First-principles data

| formula | symmetry | method | result |
|---|---|---|---|
| Mo1 P1 | I41md | r²SCAN | unscreened plasma energy of free electrons 4.60 eV; least unscreened plasma energy over polarisations 4.51 eV; lowest plasmon 22.89 eV; sunlight absorbed by an opaque piece 49 %; daylight through a 10 nm film 21 %; width of hyperbolic range 0.00 eV |
| Rb3PS4 | Pnma | r2SCAN+rVV10 | mean Bader basin volume (Rb) 28.0 Å³; mean Bader basin volume (P) 10.2 Å³; mean Bader basin volume (S) 34.6 Å³ |
| As1 N1 Tc1 Th1 | P4/nmm | r²SCAN | permittivity at 633 nm (ε1) 17; permittivity at 633 nm (ε2) 14 |
| Ge2 S3 Sc6 Se1 | C2/m | r²SCAN | electrons per atom (filled shells, Se 4p) 4.7; band centre from the Fermi level (filled shells, Se 4p) -4.83 eV; electrons per atom (filled shells, S 3p) 4.8; band centre from the Fermi level (filled shells, S 3p) -5.19 eV |
| Al6 Au1 La2 Pt1 | P4mm | r²SCAN | bulk modulus 95 GPa |
| Cu4 Ge4 Ta5 | I4/m | r²SCAN | calculated band gap 0.0 eV |
| Li1 Pb1 Yb1 | P-6m2 | r²SCAN | states at the Fermi level 1.24 per eV per atom |
| Am1 Li3 Sb2 | P-3m1 | r²SCAN | calculated band gap with spin-orbit coupling 0.00 eV |